Simulation summary

Crystal	System	Functional	Remark	EB(In 3d) − ⟨EB(In 3d, defect-free film)⟩ [eV]
amorphous In-Ga-Zn-O (In:Ga:Zn = 4:2:3)	In atom (neighbours O at 2.13, 2.14, 2.15, 2.24, 2.25 and 2.41 Å; nearest metal Ga at 3.04 Å), quenched, defect-free, sample ID 6	HSE06 ΔSCF on r2SCAN geometries	not checked against measurements; a learned potential made the glass	0.30
a-InGaZnO4 (cooling rate 270 K/ps)	In atom (with a share of the trapped electrons; neighbours O at 2.11, 2.18 and 2.23 Å; nearest metal In at 2.80 Å; 3.6 Å from the defect) at interstitial H (charge -1; as a hydroxyl; nearest metals Ga at 2.3 Å, Ga at 2.8 Å, In at 3.3 Å, In at 3.3 Å and In at 3.6 Å)	r2SCAN ΔSCF	not checked against measurements; a learned potential made the glass; metals trap two of the electrons, and in HSE06 such forms are almost never as stable as charge +1; without the cell's charged background, about 0.2 eV higher per unit of positive charge	-0.57